Simulation summary

| Formula | Case | Functional | Remark | C_Q(¹⁷O) [MHz] | η (EFG) |
|---|---|---|---|---|---|
| low-density amorphous InGaZnO₄ (5.53 g/cm³) | O atom (of a hydroxyl; neighbours Ga at 2.05 Å (which has 4 O), In at 2.30 Å (6 O), In at 2.39 Å (5 O); H at 0.987 Å; 0.99 Å from the defect) at an O vacancy holding two H (charge +2; as one H on metal and a hydroxyl; the missing O was bonded to 2 In, 1 Ga and 1 Zn; nearest metals Ga at 1.7 Å, Zn at 2.0 Å, In at 2.6 Å, In at 2.9 Å and Ga at 3.1 Å) | HSE06 on r2SCAN geometries | such values missed their lab check; a learned potential made the glass | -5.45 | 0.33 |